First-principles data

* gamma-Si₃N₄ (Fd3̄m, cubic), (111) face, top layer half a layer of Si, then Si and 4 N, from the bulk band edges: r²SCAN IP 6.08 eV